When a free-standing rutile (P42/mnm) TiO2(101) slab with 6 cation layers (2×1 cell, with 3 H2O taken up on each face per 50 Å² cell) is calculated with one-shot HSE06 on r2SCAN+rVV10 orbitals and geometries (remark: not checked against measurements; these methods wrongly put other TiO2 phases below rutile), the energy relative to the bulk rutile (P42/mnm) phase and free H2O at 0 K is 2.5 meV per cation.